Computed values

RPBE//r²SCAN+rVV10 run on β-ZrF4 (-111) surface, reaction Zr* + 4 F* + 4 Sn(acac)2(g) → Zr vacancy + Zr(acac)4(g) + 4 SnF(acac)(g) at a top Zr atom (originally bonded to 6 F), 1.80 nm² supercell (remark: r2SCAN+rVV10 missed its lab check on which materials etch) finished: overall energy of reaction per atom etched = 0.23 eV